Calculated properties

Crystal & Case & Method & Remark & Result \\
\hline
lone Al adatom on a suspended h-BN sheet, one layer thick, with a tetravacancy of one N and its three neighbours, its 6 edge atoms replaced by O & adsorption minimum, periodically repeated 68-atom sheet & r2SCAN+rVV10 & - & highest filled level relative to the vacuum (on the atom's side) -2.52 eV; lowest empty level relative to the vacuum (on the atom's side) -1.57 eV \\
one Sb atom on free-standing monolayer 1H-WSe2 with one W vacancy & where it lands from above, in a periodic sheet of 80 atoms & HSE06+rVV10 on r2SCAN+rVV10 geometries & - & highest filled level relative to the vacuum (on the atom's side) -4.98 eV; lowest empty level relative to the vacuum (on the atom's side) -4.09 eV \\
one Fe atom on free-standing monolayer 1H-WSe2 with a vacancy of one W and three of its Se neighbours (cut from the upper face) & where it lands from above, in a periodic sheet of 77 atoms & r2SCAN+rVV10 & - & highest filled level relative to the vacuum (on the atom's side) -5.11 eV; lowest empty level relative to the vacuum (on the atom's side) -4.47 eV \\
one Sb atom on free-standing monolayer 1H-MoSe2 with two neighbouring empty Se columns & where it lands, in a periodic sheet of 77 atoms & r2SCAN+rVV10 & - & highest filled level relative to the vacuum (on the atom's side) -5.32 eV; lowest empty level relative to the vacuum (on the atom's side) -4.92 eV \\
one Ta atom on free-standing pristine monolayer 1H-WS2 & where it lands, in a periodic sheet of 81 atoms & r2SCAN+rVV10 & - & highest filled level relative to the vacuum (on the atom's side) -4.55 eV; lowest empty level relative to the vacuum (on the atom's side) -3.97 eV \\
single Al atom on S-deficient freestanding monolayer 1H-WS2, one S atom removed from the top surface & adsorption from the upper side, 80 sheet atoms per supercell & r2SCAN+rVV10 & - & highest filled level relative to the vacuum (on the atom's side) -5.55 eV; lowest empty level relative to the vacuum (on the atom's side) -4.74 eV \\
single Cu atom on free-standing ML h-BN with an B-rich 5-7 tilt grain boundary (B-B bonds, misorientation 21.8°) & adsorption from the upper side, 96 sheet atoms per supercell & HSE06+rVV10 on r2SCAN+rVV10 geometries & the cell has a second, opposite boundary & highest filled level relative to the vacuum (on the atom's side) -4.42 eV; lowest empty level relative to the vacuum (on the atom's side) -2.96 eV \\
one Mg atom on a free-standing octahedral (1T) HfSe2 monolayer missing one Se atom from its upper face & adsorption from the upper side, 47 sheet atoms per supercell & HSE06+rVV10 on r2SCAN+rVV10 geometries & the spin state depends on the k-mesh & highest filled level relative to the vacuum (on the atom's side) -4.71 eV; lowest empty level relative to the vacuum (on the atom's side) -4.48 eV \\
Ir adatom on a free-standing 1H-WS2 monolayer with a nearest-neighbour S divacancy in the top layer & adsorption from the upper side, 79 sheet atoms per supercell & HSE06+rVV10 on r2SCAN+rVV10 geometries & - & highest filled level relative to the vacuum (on the atom's side) -5.77 eV; lowest empty level relative to the vacuum (on the atom's side) -4.63 eV \\
one Sr atom on free-standing pristine monolayer 1H-MoS2 & where it lands, in a periodic sheet of 81 atoms & r2SCAN+rVV10 & the spin state depends on the k-mesh & highest filled level relative to the vacuum (on the atom's side) -3.09 eV; lowest empty level relative to the vacuum (on the atom's side) -2.89 eV \\
free-standing monolayer 1H-WSe2 with a vacancy of one W and all its six Se neighbours & 74-atom periodic supercell & r2SCAN+rVV10 & - & highest filled level relative to the vacuum -5.24 eV; lowest empty level relative to the vacuum -4.92 eV \\
one potassium atom on an unsupported 1T-HfS2 monolayer with two sulfur vacancies, one on each side, at the closest possible distance & adsorption minimum, periodically repeated 46-atom sheet & r2SCAN+rVV10 & - & highest filled level relative to the vacuum (on the atom's side) -4.04 eV; lowest empty level relative to the vacuum (on the atom's side) -3.92 eV \\